Computed values

CoInSn₂ (Cmcm) by r2SCAN → density ρ 7.99 g/cm3, E_hull (compound itself excluded from the hull) 39 meV/atom, atomisation energy per atom 3.38 eV atom⁻¹, DOS at EF 0.32 per eV per atom
PtTi₂W₃ (P4/mmm), (001) surface by r2SCAN → surface energy 2.33 J/m^2
LiFeCr4S8 (P-1) by r2SCAN → formation enthalpy -1.00 eV atom⁻¹
AsFZr (P-3m1) by r2SCAN+rVV10 → density ρ 6.05 g/cm3, E_hull (compound itself excluded from the hull) 502 meV/atom, atomisation energy per atom 5.21 eV atom⁻¹, DOS at EF 0.32 per eV per atom
hexagonal Bi2Ge2Te5 (P-3m1) by rev-vdW-DF2 → magnetic moment per atom 0.00 μ_B/atom
diboron trioxide (P3₂) by DD-r2SCANH → energy by which the lowest direct gap exceeds the band gap with the DD-r2SCANH functional 0.00 eV
BaF₁₁FeMn₃ (R3) by r2SCAN → G 17 GPa, Young's modulus E 43 GPa
Sr2La2O5 (Cmce) by HSE06 → volume 15.9 A^3/atom